{"formula": "Sn2TiS3Se3", "sg": "P3m1", "xc": "r2SCAN+D3(BJ)-ATM", "atomic volume [Å³ per atom]": 23.6}
{"formula": "Ta4Mo5", "sg": "P-3m1", "xc": "rSCAN", "remark": "doubtful: it includes the strain energy of another functional's geometry", "enthalpy of formation [eV/atom]": -0.20}
{"formula": "W2O2I5Br3", "sg": "P1", "xc": "hybrid DFT (HSE06)", "remark": "doubtful: it includes the strain energy of another functional's geometry", "enthalpy of mixing ΔH_mix from the I4 end members WOBr4 and WOI4 [meV atom⁻¹]": 4.181}
{"formula": "Br3F", "sg": "Cmc2_1", "xc": "DFT-LDA", "minimum optical phonon frequency ω_min at the Γ point (imaginary modes negative) [1/cm]": 11.22}
{"formula": "KInS", "sg": "P21/m", "case": "+3% biaxial strain in the (001) plane", "xc": "DFT (r2SCAN)", "E_strain [meV atom⁻¹]": 3.981, "average in-plane normal stress (+ tensile, − compressive) [GPa]": 0.681}
{"formula": "TaRhIr2", "sg": "P4/mmm", "xc": "DFT-LDA", "remark": "without LO-TO splitting", "highest-frequency Γ mode without LO–TO splitting [1/cm]": 219}
{"formula": "Li3AuSe2", "sg": "R-3c", "xc": "MACE-MPA-0 (machine-learned potential)", "minimum optical phonon frequency ω_min at the Γ point (imaginary modes negative) [1/cm]": 49.74}
{"formula": "InAlPBi", "sg": "P-4m2", "xc": "DFT (PBEsol)", "atomic volume [Å³ per atom]": 28.2}
{"formula": "Sc2GeTe", "sg": "R3m", "xc": "SG4", "electronic DOS in a window of about ±0.2 eV centered on the Fermi energy [states/eV per atom]": 0.320, "average v_F [10⁵ m/s]": 4.149, "directionally averaged bare plasma frequency [eV]": 2.674, "bare in-plane plasma frequency ω_p,ab [eV]": 2.472, "c-axis Drude plasma frequency [eV]": 3.037, "⟨ρλ⟩ (orientational average) [10⁻¹⁶ Ω m²]": 34.30}
{"formula": "TaNb5N3", "sg": "Cm", "xc": "PET-OMat-S (machine-learned potential)", "remark": "without LO-TO splitting", "highest-frequency Γ mode without LO–TO splitting [1/cm]": 578}
{"formula": "GeSiC", "sg": "P3m1", "case": "-3% strain applied along the [0001] axis", "xc": "DFT (PBEsol)", "remark": "without LO-TO splitting", "highest-frequency Γ mode without LO–TO splitting [1/cm]": 767}
{"formula": "Ta3Mo3Pt2", "sg": "R32", "xc": "SevenNet-l3i5 (machine-learned potential)", "remark": "without LO-TO splitting", "highest-frequency Γ mode without LO–TO splitting [1/cm]": 236}
{"formula": "YZr3", "sg": "P4/mmm", "xc": "DFT (r2SCAN)", "remark": "without LO-TO splitting", "highest-frequency Γ mode without LO–TO splitting [1/cm]": 176}
{"formula": "Fr2NaAlF6", "sg": "Fm-3m", "xc": "LDA+SOC", "shear modulus (VRH average) [GPa]": 15.85, "Hill Young's modulus E_H [GPa]": 43.05, "c11 [GPa]": 59.21, "c12 [GPa]": 46.08, "c44 [GPa]": 28.21}
{"formula": "Al4NP2As", "sg": "P-4m2", "xc": "hybrid DFT (HSE06)", "calculated bandgap [eV]": 1.66}
{"formula": "Sn2Ge9C", "sg": "P3m1", "xc": "hybrid DFT (HSE06)", "enthalpy of formation [eV/atom]": 0.33}